{"formula": "MnGeO3 ilmenite(01-12)", "xc": "r2SCAN+U+rVV10", "semilocal ionization energy [eV]": 5.77, "semilocal electron affinity χ = E_vac − EC [eV]": 3.22}
{"formula": "RbDyZnTe3", "sg": "Cmcm", "case": "(100) surface, atoms: as cut", "xc": "r²SCAN", "remark": "4f levels left out", "semilocal ionization energy [eV]": 4.48, "semilocal electron affinity χ = E_vac − EC [eV]": 2.73}